compound	symmetry	functional	density [g/cm^3]	formation energy with respect to competing phases [meV/atom]	cohesion energy [eV per atom]	electronic density of states at the Fermi level N(E_F) [per eV per atom]
Sc5O2	C2/c	r²SCAN	3.64	47	5.48	0.17